DFT results

NiAgRh3 [Cm] | DFT (PBEsol) | crystal density: 11.62 g/cm^3 | average distance from each atom to its closest neighbor: 2.602 Å | lattice parameter along the a axis: 8.924 Å | lattice parameter b: 2.692 Å | c-axis length: 6.580 Å | ∠(a, c) of the conventional cell: 120.7 °
Ag5Li3 [P4/mmm] | DFT (r2SCAN) | crystal density: 6.644 g/cm^3 | average distance from each atom to its closest neighbor: 2.831 Å | lattice parameter along the a axis: 2.896 Å | c-axis length: 16.69 Å | mean radius of the first coordination shell around the lithium site: 3.004 Å
ordered Cd0.5Zn2.5Ga2 [R-3m] | DFT (r2SCAN) | crystal density: 7.210 g/cm^3 | average distance from each atom to its closest neighbor: 2.686 Å | lattice parameter along the a axis: 3.051 Å | c-axis length: 61.56 Å | mean Cd-site bond distance (CN = 12): 2.947 Å
ordered ZnS0.5Se0.25Te0.25 [P3m1] | DFT (PBEsol) | crystal density: 4.995 g/cm^3 | average distance from each atom to its closest neighbor: 2.386 Å | lattice parameter along the a axis: 3.962 Å | c-axis length: 13.02 Å | mean Zn-site bond distance (CN = 4): 2.435 Å
La2PdMgSb2O2 [P-4m2] | DFT (r2SCAN) | crystal density: 6.505 g/cm^3 | average distance from each atom to its closest neighbor: 2.587 Å | lattice parameter along the a axis: 4.141 Å | c-axis length: 10.19 Å | mean Mg-site bond distance (CN = 8): 2.857 Å
copper zinc germanium sulfide [P-42m] | DFT (r2SCAN) | crystal density: 4.413 g/cm^3 | average distance from each atom to its closest neighbor: 2.279 Å | lattice parameter along the a axis: 5.272 Å | c-axis length: 5.326 Å | mean Ge-site bond distance (CN = 4): 2.266 Å; vs lab value: Cu2ZnGeS4 (orthorhombic, Pmn21): density 4.37 g/cm³
cubic perovskite strontium ferrate(IV) [Pm-3m], biaxial ε∥ = -1%, (001) plane | DFT (r2SCAN) | crystal density: 5.710 g/cm^3 | average distance from each atom to its closest neighbor: 2.062 Å | shortest Sr–neighbor distance in the first coordination shell: 2.684 Å | longest Sr–neighbour distance in the first coordination sphere: 2.708 Å | out-of-plane strain ε⊥ for the (001) orientation: 0.797 %; vs lab value: unstrained SrFeO3 (perovskite, Pm-3m): density 5.488 g/cm³ (from unit-cell volume)
Ir3Cu7 [Cm] | DFT (PBEsol) | crystal density: 13.76 g/cm^3 | average distance from each atom to its closest neighbor: 2.525 Å | lattice parameter along the a axis: 15.46 Å | lattice parameter b: 2.635 Å | c-axis length: 6.235 Å | ∠(a, c) of the conventional cell: 103.9 °
MgCoSn2O6 [R3] | DFT (r2SCAN) | crystal density: 6.112 g/cm^3 | average distance from each atom to its closest neighbor: 2.038 Å | lattice parameter along the a axis: 5.279 Å | c-axis length: 14.07 Å | mean Co-site bond distance (CN = 6): 2.147 Å
Ba2BiSb3Se8 [Cm] | r²SCAN+D3(BJ) | crystal density: 5.680 g/cm^3 | average distance from each atom to its closest neighbor: 2.697 Å | lattice parameter along the a axis: 22.24 Å | lattice parameter b: 5.697 Å | c-axis length: 6.847 Å | ∠(a, c) of the conventional cell: 93.66 °
Y2BiS [Fd-3m] | DFT (r2SCAN) | crystal density: 6.677 g/cm^3 | average distance from each atom to its closest neighbor: 2.905 Å | lattice parameter along the a axis: 11.86 Å | mean S-site bond distance (CN = 6): 2.840 Å
Ti3MoAl2 [Cmmm] | DFT (r2SCAN) | crystal density: 5.092 g/cm^3 | average distance from each atom to its closest neighbor: 2.699 Å | lattice parameter along the a axis: 4.391 Å | lattice parameter b: 13.03 Å | c-axis length: 3.345 Å | mean Al-site bond distance (CN = 14): 2.944 Å
Ba2Y2O5 [C2/m] | DFT (r2SCAN) | crystal density: 5.655 g/cm^3 | average distance from each atom to its closest neighbor: 2.348 Å | lattice parameter along the a axis: 12.35 Å | lattice parameter b: 4.301 Å | c-axis length: 7.079 Å | ∠(a, c) of the conventional cell: 123.7 °
C10CdMn2O10 [P-1] | r²SCAN+rVV10 | crystal density: 2.513 g/cm^3 | average distance from each atom to its closest neighbor: 1.268 Å | lattice parameter along the a axis: 6.045 Å | lattice parameter b: 6.063 Å | c-axis length: 9.210 Å | mean Cd-site bond distance (CN = 2): 2.612 Å
UCuAs2 [P4/nmm] | DFT (PBEsol) | crystal density: 10.54 g/cm^3 | average distance from each atom to its closest neighbor: 2.667 Å | lattice parameter along the a axis: 3.905 Å | c-axis length: 9.324 Å | mean Cu-site bond distance (CN = 4): 2.501 Å; vs lab value: density 10.04 g/cm³ (tetragonal)
CrW3C2N2 [P-6m2] | DFT (r2SCAN) | crystal density: 13.81 g/cm^3 | average distance from each atom to its closest neighbor: 2.141 Å | lattice parameter along the a axis: 2.857 Å | c-axis length: 11.15 Å | mean W-site bond distance (CN = 6): 2.189 Å
Fe2Co3Al [P-3m1] | DFT (PBEsol) | crystal density: 7.880 g/cm^3 | average distance from each atom to its closest neighbor: 2.416 Å | lattice parameter along the a axis: 3.970 Å | c-axis length: 9.740 Å | mean Al-site bond distance (CN = 8): 2.441 Å
VSn2 [P6422] | DFT (PBEsol) | crystal density: 8.383 g/cm^3 | average distance from each atom to its closest neighbor: 2.849 Å | lattice parameter along the a axis: 5.212 Å | c-axis length: 7.284 Å | mean V-site bond distance (CN = 10): 2.945 Å
K8AgAuBr6 [Immm] | hybrid DFT (HSE06) | crystal density: 2.968 g/cm^3 | average distance from each atom to its closest neighbor: 3.342 Å | lattice parameter along the a axis: 9.499 Å | lattice parameter b: 9.575 Å | c-axis length: 13.50 Å | mean K-site bond distance (CN = 6): 3.373 Å
Zr2TiS6 [P-31m], P-31m ordering, 33% unlike pairs | r²SCAN+rVV10 | crystal density: 3.603 g/cm^3 | average distance from each atom to its closest neighbor: 2.508 Å | lattice parameter along the a axis: 6.224 Å | c-axis length: 11.61 Å
ZrTa4 [Fmmm] | DFT (r2SCAN) | crystal density: 14.31 g/cm^3 | average distance from each atom to its closest neighbor: 2.838 Å | lattice parameter along the a axis: 3.335 Å | lattice parameter b: 4.736 Å | c-axis length: 23.95 Å | mean Zr-site bond distance (CN = 8): 2.972 Å
quaternary Heusler CrFeCoGe [F-43m], -1.6% biaxial strain in the (001) plane | DFT (PBEsol) | crystal density: 8.920 g/cm^3 | average distance from each atom to its closest neighbor: 2.438 Å | shortest Co–neighbor distance in the first coordination shell: 2.438 Å | longest Co–neighbour distance in the first coordination sphere: 2.438 Å | out-of-plane strain ε⊥ for the (001) orientation: 2.787 %
Li3ScBi2 [P-3m1] | DFT (PBEsol) | crystal density: 6.544 g/cm^3 | average distance from each atom to its closest neighbor: 2.801 Å | lattice parameter along the a axis: 4.541 Å | c-axis length: 6.874 Å | mean Sc-site bond distance (CN = 14): 3.313 Å
Ag2HgSnS3Se [Pm] | DFT (PBEsol) | crystal density: 5.872 g/cm^3 | average distance from each atom to its closest neighbor: 2.463 Å | lattice parameter along the a axis: 7.202 Å | lattice parameter b: 8.220 Å | c-axis length: 7.323 Å | ∠(a, c) of the conventional cell: 112.1 °
TiPt4S3Se7 [P3m1] | r²SCAN+D3(BJ) | crystal density: 7.936 g/cm^3 | average distance from each atom to its closest neighbor: 2.477 Å | lattice parameter along the a axis: 3.640 Å | c-axis length: 26.94 Å | mean Ti-site bond distance (CN = 6): 2.570 Å
Ta2Nb2Ru5Co [P-1] | DFT (r2SCAN) | crystal density: 12.29 g/cm^3 | average distance from each atom to its closest neighbor: 2.606 Å | lattice parameter along the a axis: 6.811 Å | lattice parameter b: 6.812 Å | c-axis length: 7.414 Å
Rh4Ru [R-3m] | DFT (PBEsol) | crystal density: 12.64 g/cm^3 | average distance from each atom to its closest neighbor: 2.655 Å | lattice parameter along the a axis: 2.669 Å | c-axis length: 32.74 Å | mean Ru-site bond distance (CN = 12): 2.658 Å
Ta2Zn3Al3 [Pmmm] | DFT (r2SCAN) | crystal density: 8.790 g/cm^3 | average distance from each atom to its closest neighbor: 2.757 Å | lattice parameter along the a axis: 3.930 Å | lattice parameter b: 3.962 Å | c-axis length: 7.752 Å | mean Ta-site bond distance (CN = 12): 2.774 Å
Rb2Sn2PBi [P3m1] | DFT (r2SCAN) | crystal density: 4.939 g/cm^3 | average distance from each atom to its closest neighbor: 3.080 Å | lattice parameter along the a axis: 4.322 Å | c-axis length: 13.47 Å | mean P-site bond distance (CN = 3): 2.748 Å
LaPt2Sn2 [P4/nmm] | DFT (r2SCAN) | crystal density: 11.18 g/cm^3 | average distance from each atom to its closest neighbor: 2.810 Å | lattice parameter along the a axis: 4.627 Å | c-axis length: 10.63 Å | mean radius of the first coordination shell around the tin site: 2.672 Å
Zr3Co2Cu3 [P-62m] | DFT (r2SCAN) | crystal density: 7.747 g/cm^3 | average distance from each atom to its closest neighbor: 2.584 Å | lattice parameter along the a axis: 6.647 Å | c-axis length: 3.261 Å | mean Zr-site bond distance (CN = 12): 2.852 Å
HfW2VO8 [C222] | DFT (r2SCAN) (remark: doubtful: a missing or small moment may come from starting with too little spin, or none) | crystal density: 8.838 g/cm^3 | average distance from each atom to its closest neighbor: 1.961 Å | lattice parameter along the a axis: 5.604 Å | lattice parameter b: 8.652 Å | c-axis length: 5.619 Å | mean W-site bond distance (CN = 6): 2.006 Å